formula	symmetry	theory	bulk modulus [GPa]
MoB4	Immm	GGA-PBEsol	292
ordered Ga0.5Al0.5N	Pmn21	PET-OMAD-S (machine-learned potential)	189
Ca12N4AsP3	Pm	PET-MAD-S 1.6 (machine-learned potential)	64
Mg4Zn4Te7Se	Pm	PET-OMat-S+D3(BJ) (machine-learned potential)	42